MgCd$_{2}$ZnTe$_{2}$Se$_{2}$ (space group P1)
functional: MACE-MPA-0 (machine-learned potential)
bulk modulus: 40 GPa

RhCo$_{3}$Ni (space group Imm2)
functional: MACE-MPA-0 (machine-learned potential)
bulk modulus: 207 GPa

HfZrCl8 (space group P2)
functional: SevenNet-l3i5+D3(BJ) (machine-learned potential)
bulk modulus: 12 GPa

Ga2ScN3 (space group Cm)
functional: MACE-MPA-0 (machine-learned potential)
bulk modulus: 130 GPa

Ni3PtGeSi3 (space group Pm)
functional: PET-OMat-S (machine-learned potential)
bulk modulus: 157 GPa

ordered Rb$_{0.5}$K$_{0.5}$Br (space group P4/mmm)
functional: SevenNet-l3i5 (machine-learned potential)
bulk modulus: 15 GPa

Ga5AlAs6 (space group C222)
functional: MACE-MPA-0+D3(BJ) (machine-learned potential)
bulk modulus: 76 GPa

Ir4Pd2ZnCuB4 (space group P1)
functional: PET-MAD-S 1.6 (machine-learned potential)
bulk modulus: 218 GPa

TiMoWSnS8 (space group P-1)
functional: GFN1-xTB (tight binding)
bulk modulus: 31 GPa

Si$_{3}$GeSn$_{2}$ (space group Imm2)
functional: PET-MAD-S 1.6 (machine-learned potential)
bulk modulus: 64 GPa

zinc-blende InAs
functional: optB88-vdW
bulk modulus: 48 GPa
observed: bulk modulus 61 GPa

Fe$_{4}$Co$_{6}$Mn$_{5}$Ni (space group Fmmm)
functional: MEAM (force field)
bulk modulus: 184 GPa